compound & symmetry & system & method & remark & m$_{e}$* [m₀] \\
\hline
AlB$_{4}$N$_{5}$ & I$\bar{4}$m2 & biaxially strained by -1.5% in the (100) plane, cell otherwise fixed & GFN1-xTB (tight binding) & doubtful & 2.15 \\
Zr3TiO8 & P-43m & +2.4% biaxial strain in the (001) plane, other dimensions held & r2SCAN & doubtful: two programs disagree under PBEsol & 2.23 \\
NaO2I & C2/c & - & PBEsol & - & 0.55 \\
CaLiP (calcium lithium phosphide) & P6$_{3}$/mmc & - & PBEsol & - & 0.49 \\
AgLi2IrH6 & P-3m1 & - & PBEsol & - & 0.49 \\
TeO$_{3}$ (tellurium trioxide) & R$\bar{3}$c & under uniaxial strain of -2.4% in the [0001] direction, other dimensions fixed & PBEsol & - & 0.48 \\
Mg$_{4}$Cd$_{2}$S$_{5}$Se & P3m1 & [11$\bar{2}$0], [0001] shear strain component = +3% & PBEsol & - & 0.21 \\
Hf$_{2}$Ni$_{2}$AlAs (hafnium nickel aluminum arsenide) & I$\bar{4}$2d & +1% strain applied along the [001] axis & PBEsol & doubtful & 0.48 \\
Y$_{5}$Ga$_{3}$N$_{8}$ (yttrium gallium nitride) & C222 & - & LDA & doubtful & 0.35 \\
Al$_{3}$ScS$_{4}$F$_{4}$ & P3m1 & same cell size and shape as Al$_{3}$GaS$_{4}$F$_{4}$ & r2SCAN+D3(BJ) & - & 0.99 \\
Be$_{2}$Cd$_{3}$Se$_{4}$Te & R3m & - & r2SCAN+rVV10 & - & 0.14 \\
ScGeNO2 & Imma & on the lattice of ScTiNO2 & PBEsol & - & 1.01 \\
Hf$_{3}$Si$_{2}$GeN$_{8}$ & Cm & at a pressure of 10 GPa & PBEsol & - & 0.28 \\
YAgO$_{2}$ (yttrium silver oxide) & R$\bar{3}$m & - & LDA & - & 0.59 \\
La$_{2}$WO$_{6}$ (lanthanum tungsten oxide) & Pmn2$_{1}$ & biaxially strained by -2.25% in the (001) plane, cell otherwise fixed & TASK & doubtful & 1.87 \\
Ag2ZnSiSe2Te2 & C2 & - & PBEsol & doubtful: the gap is so narrow that the bands may be inverted & 0.06 \\